First-principles data

Compound; Symmetry; Theory; Remark; Formation enthalpy [eV per atom]
CsLiHgF6; P312; MS-PBEl; doubtful: it includes the strain energy of another functional's geometry; -1.66
monoclinic Hg2 Se1 Te2 Zn1; Cm; DFT-PBEsol; -; -0.26
palmierite-type strontium orthovanadate; -; WC; doubtful: it includes the strain energy of another functional's geometry; -2.93
tetragonal Cu2 Mg3 Rh1; P4/mmm; DFT-r2SCAN; -; -0.22
hexagonal Ba1 Pt1 Zn1; P-6m2; MS1; doubtful: it includes the strain energy of another functional's geometry; -0.62
LiAgCuTaTe4; P222; MS1; -; -0.41
K3RbCdP2; R3m; DFT-r2SCAN; -; -0.46
trigonal Hf1 Re8 Zr3; P3m1; DFT-PBEsol; -; -0.36
monoclinic Nb4 Pt1; C2/m; DFT-PBEsol; -; -0.24
Y2MnFe3Ge4; C222; DFT-r2SCAN; doubtful: it includes the strain energy of another functional's geometry; -0.44
orthorhombic Fe2 Mn2 Ni6 Pd1 Pt5; Fmm2; DFT-PBEsol; -; -0.19
monoclinic B1 Ca1 Ir1; C2/m; DFT (LDA); doubtful: it includes the strain energy of another functional's geometry; -0.51
triclinic As4 Fe4 Se3 Te1; P1; DFT-r2SCAN; -; -0.21
tetragonal Mo1 N8 U2 W1; I4/mmm; SevenNet-0 (machine-learned potential); -; -0.62
hexagonal Al3 Co1 Ga1 Ru1 Sc3; P-6; MACE-MPA-0 (machine-learned potential); -; -0.62
rhombohedral Co1 Ni2 Sr1; R-3m; mBEEF; doubtful: it includes the strain energy of another functional's geometry; -0.04